DFT results

Task: estimate the PBEsol result for GaBAs2 [P-4m2, #115] (ε_biax = -2.4% in the (001) plane).
Answer: shear modulus (Hill average) 68.80 GPa, Young's modulus (Hill average) 171.0 GPa, elastic constant C11 223.6 GPa, elastic constant C12 34.83 GPa, elastic constant C13 68.00 GPa and elastic constant C33 207.6 GPa

Q: What does PET-OMAD-S (machine-learned potential) give for B2 TiRu?
A: The shear modulus (Hill average) is 103.1 GPa, the Young's modulus (Hill average) is 265.0 GPa, the elastic constant C11 is 396.4 GPa, the elastic constant C12 is 110.9 GPa, the elastic constant C44 is 82.69 GPa and the highest zone-centre vibration of the computed cell is 282.3 cm⁻¹.

Task: estimate the PBEsol result for rock-salt CaSe [Fm-3m].
Answer: shear modulus (Hill average) 34.83 GPa, Young's modulus (Hill average) 85.47 GPa, elastic constant C11 118.6 GPa, elastic constant C12 18.94 GPa and elastic constant C44 27.31 GPa

Q: What does PBEsol give for Cu2InScO4 [R-3m, #166]?
A: The shear modulus (Hill average) is 41.54 GPa, the Young's modulus (Hill average) is 113.5 GPa, the elastic constant C11 is 196.4 GPa, the elastic constant C12 is 75.17 GPa and the elastic constant C13 is 109.4 GPa.